Simulation summary

LuKSe2 (P-3m1), +2% biaxial strain in the (10-10) plane, other dimensions held | r2SCAN meta-GGA | static relative permittivity 12.1